1. Na2CoN4O12 (P21/c, no. 14): r2SCAN+U average net Bader charge per Na atom 0.91 e, average net Bader charge per Co atom 1.45 e, average net Bader charge per N atom 0.90 e, average net Bader charge per O atom -0.57 e
2. Zr5RuRh2 (Pbam): DFT-r2SCAN lightness (L*) 80, a* (CIELAB colour) 3, b* value 4, CIELAB chroma 5
3. AuRhFe2 (I4/mmm, no. 139): DFT-r2SCAN site-projected magnetic moment of Fe 3.25 μB, site-projected magnetic moment of Rh 0.83 μB, site-projected magnetic moment of Au 0.14 μB
4. Co2ZrGe2 (I4/mmm, no. 139): DFT-r2SCAN first-neighbor distance r(Co–Ge) 2.29 angstrom, first-neighbor distance r(Zr–Ge) 2.98 angstrom
5. RhRbSe2 (R-3m, no. 166): DFT-r2SCAN effective mass of electrons 0.35 m0
6. GaMg2BaGe (I4mm, no. 107): DFT-r2SCAN shear modulus 36.7 GPa, Young's modulus E 86.7 GPa, Poisson's ratio σ 0.18, mass per unit volume 4.33 g/cm³, B 45.3 GPa, universal anisotropy factor A_U 0.26
7. PaBaTlS4 (I4mm, no. 107): r2SCAN+rVV10 shifted to the HSE06 gap long-wavelength refractive index 2.46, ε_inf 6.04, index of refraction n for 589 nm light 2.68, Δn (long-wavelength limit) 0.109, birefringence Δn at 589 nm 0.095, direct optical absorption onset E_onset at 1 μm⁻¹ 2.78 eV
8. CoMnLaGe2 (I-4m2, no. 119): DFT-r2SCAN max. atomic-sphere spin moment m_s 3.54 μB
9. CuK4CsSb2 (R-3m, no. 166): r2SCAN+rVV10 average net Bader charge per Cs atom 0.63 e, average net Bader charge per K atom 0.73 e, average net Bader charge per Cu atom -0.41 e, average net Bader charge per Sb atom -1.58 e
10. Am2KF8 (C2/m, no. 12): DFT-r2SCAN Am 6d PDOS at E_F (states/eV/Am atom) 0.010, Am 5f PDOS at E_F (states/eV/Am atom) 3.87, F 2p PDOS at E_F (states/eV/F atom) 0.094
11. Zr2HfMgN (P4/mmm, no. 123): DFT-r2SCAN absolute value of the nuclear quadrupole coupling constant of hafnium 3437 MHz, highest Hf NQR frequency 736 MHz, zirconium electric field gradient (V_zz) -13.0 ×10²¹ V/m², Zr-site field-gradient asymmetry parameter 0.05, absolute value of the nuclear quadrupole coupling constant of zirconium 55.3 MHz, highest Zr NQR frequency 16.6 MHz
12. SnGeP2O8 (C2/m, no. 12): DFT-r2SCAN Ge 4p orbital occupancy per atom 1.0, occupied Ge 4p band center relative to the valence band maximum -7.18 eV, P 3p orbital occupancy per atom 1.1, occupied P 3p band center relative to the valence band maximum -5.76 eV, O 2p orbital occupancy per atom 5.0, occupied O 2p band center relative to the valence band maximum -3.47 eV